1. hydroxylated anatase TiO2(001), with 4.7 terminal OH per nm², etch step *Ti + *OH + HF(g) + NH3(g) → *Ti-F + H2O(g) + NH3(g) (HF turning OH into H2O, with NH3 as the proton's relay), 1.28 nm² cell: r²SCAN+rVV10 (remark: the saddle covers only a later part of the step) interatomic Ti-F distance in the activated complex (bond made by the reaction) 2.00 Å, interatomic N-H distance in the activated complex (bond made by the reaction) 1.02 Å, interatomic O-H distance in the activated complex (bond made by the reaction) 1.13 Å, F-H separation at the saddle point (bond broken in the reaction) 3.49 Å, N-H separation at the saddle point (bond broken in the reaction) 1.37 Å, O-Ti separation at the saddle point (bond broken in the reaction) 2.03 Å